DFT results

[DFT-r2SCAN] tetragonal LaMgSnH in P4/nmm: mean atomic volume = 21.4 A^3/atom
[r2SCAN+rVV10] triclinic CaNbVO6 in P1: mean atomic volume = 12.8 A^3/atom